DFT results

When barium monoaluminate (I-4, #82) is calculated with DFT-r2SCAN, the static dielectric constant κ is 8.4.